DFT results

Ni2Mn3O6 (C2) by r²SCAN+U => formation energy -1.7 eV per atom
CsLuSn2Se6 (P1) by HSEsol => calculated band gap 2.5 eV
rubidium lead trichloride (Pmc2$_1$) by the learned potential PET-MAD, at its own relaxed structure and not DFT's => volume in a learned potential, at its own relaxed structure 30.72 Å³ per atom, formation energy in a learned potential, at its own relaxed structures -1.726 eV per atom, energy above rivals in a learned potential, at its own relaxed structures 42 meV per atom
WMoCl6 (C2) by r²SCAN+U => density 3.95 g/cm³, energy above competing phases 0 meV/atom
ErB2C2 (P4/mbm) by PBE => shear modulus 126 GPa, Young's modulus 308 GPa
MnPdCl6 (R-3) by r²SCAN+U => formation energy -0.9 eV per atom
LiGeP (R3m) by HSE06 => calculated band gap 0.7 eV
Bi$_6$Cu$_2$Mn$_7$Sb$_2$ (P$\bar{3}$m1) by r²SCAN+rVV10 => formation energy 0.0 eV per atom